Calculated properties

We ran PBE on Li2AgAuPd2O4 (No. 25) ((2+2) SL) and found that its mean nearest-neighbour (NN) distance of gold for a coordination number of 2 is 2.255 Å.